Simulation summary

Q: What does transition-state theory on rev-vdW-DF2//r2SCAN+rVV10 give for the reaction O-Y(MeCp)2* + O3 → O-Y(MeCp)(MeCpO3)* (oxidant's insertion; following O-H* + Y(MeCp)3 → O-Y(MeCp)2* + MeCpH; the grafted Y is bonded to one O and one OH of the surface) on low-cristobalite SiO2(101) with 4.9 single silanol groups per square nanometre (slab model with a 1.63 nm² lateral cell) (remark: not checked against measurements; one determinant describes ozone poorly)?
A: The log10 of the rate in s⁻¹ per unoccupied site for gas-phase reactant at 1 Torr crossing the barrier at 400 °C is 4.7.

Q: What does harmonic transition-state theory on rev-vdW-DF2 give for the reaction Al(N(CH3)2)2F* → Al(N(CH3)2)2* + F* on Al-terminated Ni2Al3(10-11) (remark: this method missed its lab check on barriers)?
A: The log₁₀ of the forward rate constant k_f (s⁻¹) at 200 °C is 0.1, the log₁₀ of the forward rate constant k_f (s⁻¹) at 300 °C is 2.3, the log₁₀ of the forward rate constant k_f (s⁻¹) at 400 °C is 3.9, the log10 of the reverse rate coefficient in s⁻¹ per surface site at 300 °C, for unit coverages of the reacting species is 6.3 and the log10 of the fraction of gas-phase collisions with the surface that lead to reaction at 300 °C is 0.0.

Task: estimate the DD-r2SCAN + one-dimensional multiphonon theory with HSE06 coupling result for Cl on C's site next to a vacancy of Si in 4H-SiC in P63mc (on the hexagonal site of Si and the quasi-cubic site of C, net spin 1 μB at charge +2 and 2 μB at charge +1) (remark: the spin is unsure; may be a broken-symmetry spin state; other routes probably dominate; such values missed their lab check badly, and real capture can be far faster).
Answer: hole trapping cross-section at 300 K, direct multiphonon mechanism, trap charge +1 before capture 7.5e-20 cm²

Task: estimate the optB88-vdW//rev-vdW-DF2 result for the bond-breaking step that turns adsorbed CH3N into adsorbed CH3 plus nitrogen adatom on Si/Ti-terminated Ti5Si3(0001) (remark: not checked against measurements; the program warned about an electronic state; an adsorbed atom has sunk below the surface).
Answer: energy of reaction with all species adsorbed separately -2.91 eV

Q: What does DFT-HSE06 give for Ta incorporated on the Hf sublattice neighboring Zr incorporated on the Hf sublattice in baddeleyite-type HfO2 (charge -1, spin 1, about C1 symmetry, nucleus: Zr with 7 O at 2.06 to 2.29 Å, part of the defect, 3.33 Å from the atom with the most spin) (remark: not checked against measurements)?
A: The C_Q(⁹¹Zr) is -15.9 MHz and the asymmetry parameter of the electric-field-gradient (EFG) tensor is 0.55.

Task: estimate the r2SCAN-D4/SMD//B3LYP-D4 result for the aqueous reaction H2O + Al(OH)2(PH2)(H2O) → PH3 + Al(OH)3(H2O) (undissociated molecules at 1 mol/L in pure water, no explicit solvent) (remark: checked against only a few measurements).
Answer: change in Gibbs energy on reaction at 25 °C -92.2 kJ/mol

Q: What does r2SCAN + Landauer transport give for Ru at the fcc Cu Σ13(510)[001] STGB (replacing Cu, 3.07 solute atoms per nm²) (remark: this method missed its lab check on pure metals' clean boundaries; what a magnetic solute adds depends strongly on the functional; the functionals differ on the solute's moment; may not be converged)?
A: The solute contribution to the specific grain boundary resistance is 0.227 fΩ m², the resistance–area product (RA) is 0.339 fΩ m², the average electron reflection coefficient is 27.7 % and the Landauer conductance per unit area is 0.8162 ×10¹⁵ S/m².

Q: What does rev-vdW-DF2 give for H2O adsorbed on Si-terminated IrSi(011) (axes b < a < c) precovered with 5.1 OH per nm² (slab area 1.57 × 10⁻¹⁴ cm² per cell)?
A: The sum of net atomic Bader charges over the adsorbate is 0.04 e, the work function change upon adsorption, ΔΦ is -0.08 eV and the highest harmonic wavenumber of the adsorbate is 3494 cm⁻¹.